Computed values

Ta4Ru2C3N3 (P-62m, no. 189) / r2SCAN meta-GGA (remark: doubtful) / density of states N(E) averaged over approximately EF ± 0.4 eV 0.540 states/eV per atom
Ag2Nb3S6Te (Amm2, no. 38) / r2SCAN meta-GGA / density of states N(E) averaged over approximately EF ± 0.4 eV 0.360 states/eV per atom
Sn2Si4C3Ge3 (P3m1, no. 156), under 2 GPa / rev-vdW-DF2 / density of states N(E) averaged over approximately EF ± 0.4 eV 0.269 states/eV per atom
Zr2Si4C5 (R-3m, no. 166) / DFT-LDA / density of states N(E) averaged over approximately EF ± 0.4 eV 0.215 states/eV per atom
SrCaNi5Zn5 (Cmm2, no. 35), ε_[100] = +3%, uniaxial / DFT (PBE) / density of states N(E) averaged over approximately EF ± 0.4 eV 0.593 states/eV per atom / E_strain 3.839 meV/atom / axial stress under uniaxial loading (tensile positive) 2.639 GPa
Mo3ReS8 (Pmm2, no. 25), ε_[100] = -3%, uniaxial / optB88-vdW / density of states N(E) averaged over approximately EF ± 0.4 eV 0.216 states/eV per atom
TaCr5N6 (P-6m2, no. 187) / DFT (PBE) / density of states N(E) averaged over approximately EF ± 0.4 eV 0.678 states/eV per atom
AlB2Sb3 (P3m1, no. 156) / PBE+D3(BJ) / density of states N(E) averaged over approximately EF ± 0.4 eV 0.401 states/eV per atom
RhMn (Pm-3m) / DFT (PBE) (remark: not the ground state) / density of states N(E) averaged over approximately EF ± 0.4 eV 1.146 states/eV per atom / max. atomic spin moment ms 3.547 μ_B; vs measured: RhMn (tetragonal CuAu (L1_0) type, P4/mmm): ordered moment 2.3 μB (for Mn, 77 K, neutron diffraction)
Co2Ni3CuAl6 (Cm, no. 8) / r2SCAN+rVV10 / density of states N(E) averaged over approximately EF ± 0.4 eV 0.499 states/eV per atom
WMo3N4 (P63mc), at 5 GPa / r2SCAN meta-GGA / density of states N(E) averaged over approximately EF ± 0.4 eV 0.366 states/eV per atom
TaTe2 (Pa-3, no. 205) / r2SCAN meta-GGA / density of states N(E) averaged over approximately EF ± 0.4 eV 1.077 states/eV per atom